Calculated properties

Formula & Symmetry & Case & Method & Result & experiment \\
\hline
Ba2SiVS6 & P-3m1 & on the lattice of Ba2TiVS6 & GGA-PBE & net magnetization 0.1 μB per atom & - \\
wurtzite gallium phosphide & - & -1.5% biaxial strain in the (0001) plane & PBE+D4 & electron band mass 0.32 m0 & unstrained GaP (zincblende, F-43m): electron mass 0.35 m_e (X minimum) \\